Computed values

With HSE, we obtain for the (Al_Si–V_O) defect complex in α-quartz silica (net magnetization 0 μB (q = +1), 1 μB (q = 0), metastable geometry for q = +1) (remark: it has rearranged away from the named sites; one charge is never the lowest (negative U); such energies were too low in their lab check) a vertical photoluminescence energy for electron capture at charge +1 of 1.22 eV, an E_abs for electron photoemission to the conduction band from q = 0 (vertical) of 7.07 eV, a photon energy of vertical emission on hole capture at charge 0, if radiative of 0.75 eV and a vertical photoionization energy for hole emission from charge state +1 of 6.61 eV.
Calculations on the reaction MoHCp2* → MoH(Cp)* + (Cp)* on Mo/Si-terminated tetragonal MoSi2(110) with rev-vdW-DF2 (remark: this method missed its lab check) yield a reaction barrier measured from the adsorbed reactant of 0.48 eV.
With LC-ωPBE-D3(BJ)/SMD//B3LYP-D4, we obtain for OH⁻-induced splitting of ZrF₃-OZr(OH)₃ (ZrO₂ model cluster) at its Zr–O bond under aqueous conditions (1 M etchant, +3 explicit H2O, hydrolytic cleavage) (remark: this method missed its lab check; the change with temperature is unreliable; the metal has fewer neighbors than in many solids, so may react far more easily than its film; the metal may hold too few waters; ωB97M-V's barriers on metals are below measured ones; forms with a further bridge, which can be much lower, were left out) a log10 of the per-bond transition state theory rate in s⁻¹ at 80 °C in 1 M etchant of 3.2.
With HISS, we obtain for self-trapped holes (a peroxide at charge +2) in amorphous In-Zn oxide (In:Zn = 5:1) (residing within a few Å of oxygen at the upper edge of the valence band, initially 2.16, 2.16, 2.25 and 2.49 Å from its bonded indium atoms) (remark: a learned potential made the glass; not checked against measurements, and a related check on crystals missed; a single hole may be bound too weakly; one site in one model) an effective correlation energy U_eff of -0.49 eV.
With HSE, we obtain for the point defect Cr_B in cubic boron nitride in F-43m, no. 216 (charge -2, spin 5/2, about Td symmetry, nucleus: B with 4 N at 1.48 to 1.59 Å, 2.58 Å from the atom with the most spin, mean of 12 alike) a ¹¹B quadrupolar coupling constant CQ of -0.82 MHz, an electric field gradient asymmetry parameter of 0.20, a net unpaired spin inside the atomic Voronoi polyhedron of 0.039 electrons, a site-projected net spin of s character (PAW sphere) of 0.002 electrons and a spin-up minus spin-down p occupation in the atom's PAW sphere of 0.007 electrons.
With r²SCAN on r²SCAN+rVV10 geometries, we obtain for a surface Ge atom (bonded to 3 Ge, and to Hf of the adsorbate; 0.4 Å below the adsorbate-free surface's top heavy atom) beside the adsorbed product of the step Hf(NMe2)3* → Hf(NMe2)2* + NMe2* (earlier: Hf(NMe2)4 dissociates at its bond to NMe2) on clean (100) surface of germanium with p(2×2) ordering of buckled dimers (θ = 0.78 nm⁻²) (remark: the product may have lower forms) a ground-state partial charge on Ge from Bader analysis of -0.34 e and a Bader atomic charge q(Ge) in the core-hole final state, hole charge counted of -0.60 e.
Calculations on an In atom (bonded to 5 O; to 6 O without the defect; 3.05 Å from the defect) at interstitial H (charge +1; as a hydroxyl; nearest metals Ga at 2.4 Å, Ga at 2.5 Å, In at 3.0 Å, Ga at 3.2 Å and Ga at 3.3 Å) in non-crystalline In-Ga oxide of metal composition In:Ga = 1:2 with HSE06 on r²SCAN geometries (remark: such values missed their lab check, which had only other elements; a learned potential made the glass; includes a lasting rearrangement of the glass) yield a ¹¹⁵In NQCC (C_Q) of 263 MHz.
With HSE, we obtain for Lu on Hf's site in HfO2 in Pca21 (charge +1, spin 1, about C1 symmetry, nucleus: Hf with 7 O at 2.05 to 2.21 Å, 2.16 Å from the atom with the most spin) (remark: a lower, rearranged state exists; the electron may be partly the host's own; the isotropic part lacks core polarization) a smallest-magnitude principal value of the ¹⁷⁷Hf hyperfine tensor of -9.99 MHz, a hafnium-177 hyperfine interaction tensor eigenvalue with the middle absolute value of -10.7 MHz and a ¹⁷⁷Hf A-tensor eigenvalue of largest magnitude of -11.4 MHz.